- Pd7Pt2Ga2 in Imm2: DFT-r2SCAN reflectance (λ = 450 nm) 58 %, reflectance (λ = 550 nm) 64 %, reflectance (λ = 633 nm) 66 %, reflectance (λ = 650 nm) 67 %
- TaTeSe in P21/m: r2SCAN+rVV10 reflectance (λ = 450 nm) 26 %, reflectance (λ = 550 nm) 30 %, reflectance (λ = 633 nm) 37 %, reflectance (λ = 650 nm) 39 %
- PrRu2Ge2 in I4/mmm: DFT-r2SCAN reflectance (λ = 450 nm) 40 %, reflectance (λ = 550 nm) 45 %, reflectance (λ = 633 nm) 49 %, reflectance (λ = 650 nm) 49 %
- CaNi4Si2 in P42/mnm: DFT-r2SCAN reflectance (λ = 450 nm) 52 %, reflectance (λ = 550 nm) 59 %, reflectance (λ = 633 nm) 61 %, reflectance (λ = 650 nm) 62 %